Computed values

Calculations on a surface O atom (bonded to H and 2 Hf; accepting an H bond from O, donating an H bond to O; 0.2 Å below the adsorbate-free surface's top heavy atom) beside reacted hexafluoroacetylacetone (enol) (split into C5HF6O2 (on Hf) and H (on O)) on hydroxyl-covered monoclinic HfO2(001) with a bridging OH density of 7.6 × 10¹⁴ cm⁻² (surface concentration Γ = 0.95 nm⁻²) with HSE06 ΔSCF on r2SCAN+rVV10 geometries (remark: its lab check passed, but had no case like this; other products may be lower) yield an O 1s binding energy (referenced to the vacuum level of the adsorbate-free surface, calibrated to one measured line) of 536.56 eV and an O 1s binding energy shift relative to the substrate peak of 1.25 eV. Calculations on an O atom (in C10H24N3O3W; bonded to H and O; accepting 2 H bonds from O, donating an H bond to O) of the adsorbed product of the step O-W(NtBu)2(NMe2)* + O3 → O-W(NtBu)2(NMeCH2-OOOH)* (earlier: W(NtBu)2(NMe2)2 binds at O-H and loses NMe2 as HNMe2) on α-cristobalite SiO2(101) with 4.9 single silanols per nm² (coverage 0.61 per nm²) with PBEsol ΔSCF on r2SCAN+rVV10 geometries (remark: its lab check passed, but had no case like this; the product may have lower forms; less sure, as electrons probably drifted into a level that the hole pulls down) yield an O 1s binding energy (referenced to the vacuum level of the adsorbate-free surface, calibrated to one measured line) of 539.23 eV and an O 1s binding energy shift relative to the substrate peak of 1.29 eV.